Computed values

compound; case; theory; remark; effective correlation energy U_eff at charge state 0 [eV]
V_Ga near the interface of pseudomorphic Al0.25Ga0.75N on GaN(0001); 4.2 Å into the GaN from interface 2, the N face, (000-1), of GaN against Al0.25Ga0.75N, at a site bonded to 4 N; r2SCAN meta-GGA; "one site in one model; a broken-symmetry spin state; the same calculation in HSE06 missed its lab check"; 0.89
H_i near the a-Al2O3/bixbyite In2O3(001) interface; 2.3 Å into the bixbyite In2O3 from interface 1, bonded to 1 O at charge +1, bonded to 2 In at charge -1; HSE06 hybrid DFT; "one site in one model; its depth differs with its charge; this method missed its lab check"; -3.83